DFT results

formula	case	theory	atoms-in-molecules (AIM) charge on Mo in the ground state [e]	Q_Bader of Mo (final state, incl. core-hole charge) [e]
bare Mo(110) slab	surface Mo atom (bonded to 10 Mo, and to C of the adsorbate; 0.1 Å above the adsorbate-free surface's top heavy atom; one of 2 alike) beside intact adsorbed SiMe3(NHSiMe3), coverage 0.89 per nm²	r2SCAN on r2SCAN+rVV10 geometries	0.06	-0.37